crystal & space group & case & method & remark & calculated electronic band gap [eV] & experiment \\
\hline
Hg$_{4}$SeTe$_{3}$ & #121 & - & HISS+SOC & doubtful: so small a gap may close between the k-points & 0.03 & - \\
Sn$_{3}$S$_{2}$Te$_{4}$ & #156 & cell parameters taken from Zr$_{3}$S$_{2}$Te$_{4}$ & r²SCAN+rVV10 & - & 0.00 & - \\
tantalum sulfide (Ta$_{3}$S$_{2}$) & #139 & - & vdW-DF2 & - & 0.00 & - \\
GaZn$_{2}$PN$_{4}$ & #82 & - & M06-SX & - & 4.27 & - \\
tetragonal strontium carbide & #139 & -4.5% biaxial strain parallel to (001) & LAK & - & 1.81 & - \\
open-framework Si (Si24) & Cmcm & - & HSE06 hybrid DFT & - & 1.08 & band gap = 1.35 eV (Si24, quasi-direct) \\
Y$_{3}$PdAl$_{5}$ intermetallic & #189 & - & HISS+SOC & - & 0.00 & - \\
ScAgSO$_{5}$ & #15 & - & DD-RSH-CAM & - & 6.16 & - \\